Calculations on CaF6InV (P312, trigonal) (-2.25% axial strain in the [0001] direction) with DFT-HSE06 (remark: without LO-TO splitting) yield a top zone-centre optical mode of 505 cm-1. With DFT-r2SCAN, we obtain for GaAl2P2Sb (I-4m2) (at 2 GPa) a cell length a of 3.991 angstrom, a c-axis lattice parameter of 17.01 angstrom, a ρ_calc of 3.768 g/cc, a mean nearest-neighbour (NN) spacing of 2.416 angstrom, a distance from gallium to the closest atom in its first coordination shell of 2.388 angstrom and a distance from gallium to the furthest atom in its first coordination sphere of 2.388 angstrom. With DFT-HSE06, we obtain for Ca2PdRh3 (R-3m, rhombohedral) a compression modulus of 126 GPa. Calculations on IrSc2Sn (P4/mmm, tetragonal) with DFT (LDA) (remark: doubtful: it includes the strain energy of another functional's geometry) yield a formation energy per atom of -0.84 eV atom⁻¹. With rVV10, we obtain for Pt4S3Te (Pm, monoclinic) a frequency of the lowest Γ-point optical mode (negative values denote imaginary frequencies) of 41.94 cm-1. Calculations on H2HfTe (R3m, rhombohedral) with DFT-PBEsol yield a frequency of the lowest Γ-point optical mode (negative values denote imaginary frequencies) of 138.5 cm-1. With DFT-r2SCAN, we obtain for Cs3PS3 (R3m, rhombohedral) a formation energy per atom of -1.14 eV atom⁻¹. Calculations on Ca8GeP2Sn (I4/mmm, tetragonal) with DFT-r2SCAN yield a near-Fermi-level density of states (DOS, window half-width ≈ 0.4 eV) of 0.361 states/eV per atom, a maximum phonon frequency at Γ (simulation cell) of 224.2 cm-1 and an E_mix (ref. Ca4GeP and Ca4SnP, both P4/mmm) of 3.564 meV per atom.